First-principles data

## SiO2 (space group P6322), N substituting for O (site 2 of 2), 1 in 24
r2SCAN results
substitution energy: 5.7 eV

## La3Sc (space group Imm2), Hf substituting for Sc, 20% Hf
r2SCAN results
lattice parameter along the a axis: 3.682 Å
b-axis lattice constant: 11.75 Å
c-axis length: 6.277 Å
⟨d$_{NN}$⟩ (dopant site, 12-fold coordination): 3.539 Å
atomic volume change ΔΩ/Ω$_{0}$: -1.281 %

## FeB-type TiSi
AM05 results
density of states N(E) averaged over approximately E$_{F}$ ± 0.4 eV: 0.400 states/eV per atom

## tetragonal Zr$_{3}$GeO$_{8}$ (space group I$\bar{4}$2m, no. 121), neutral oxygen vacancy defect (3-fold site), simulation box of 24 atoms
PBEsol results
computed width of the largest electronic gap close to E$_{F}$: 2.353 eV
computed electronic gap between occupied and empty levels: 0.691 eV